{"compound": "Y2Au6Ga", "space_group": "P-3m1", "method": "r2SCAN", "DOS at the Fermi level [per eV per atom]": 0.38}
{"compound": "ytterbium platinum silicide YbPt2Si", "space_group": "Pnma", "method": "r2SCAN", "DOS at the Fermi level [per eV per atom]": 1.33}
{"compound": "P1 S3 Sc6", "space_group": "P21/m", "method": "r2SCAN", "DOS at the Fermi level [per eV per atom]": 0.57}
{"compound": "lanthanum zinc nitride La3ZnN", "space_group": "P4/mbm", "method": "r2SCAN+rVV10", "DOS at the Fermi level [per eV per atom]": 0.81}
{"compound": "Sc4GeAs2S", "space_group": "P2/m", "method": "r2SCAN", "DOS at the Fermi level [per eV per atom]": 0.15}
{"compound": "ScGa intermetallic", "space_group": "I41/amd", "method": "r2SCAN", "DOS at the Fermi level [per eV per atom]": 0.72}
{"compound": "ZrMn2Al10", "space_group": "Cmcm", "method": "r2SCAN", "DOS at the Fermi level [per eV per atom]": 0.48}
{"compound": "lanthanum gold germanide La2Au6Ge3", "space_group": "P-62m", "method": "r2SCAN", "DOS at the Fermi level [per eV per atom]": 0.43}
{"compound": "Mg8Pt2Si", "space_group": "Immm", "method": "r2SCAN", "DOS at the Fermi level [per eV per atom]": 0.35}
{"compound": "HfIr3Ga2 intermetallic", "space_group": "P4/mmm", "method": "r2SCAN", "DOS at the Fermi level [per eV per atom]": 0.22}
{"compound": "O16 P5 V2", "space_group": "P2/c", "method": "r2SCAN+U", "DOS at the Fermi level [per eV per atom]": 0.16}
{"compound": "Ti2VRu intermetallic", "space_group": "P4/mmm", "method": "r2SCAN", "DOS at the Fermi level [per eV per atom]": 0.59}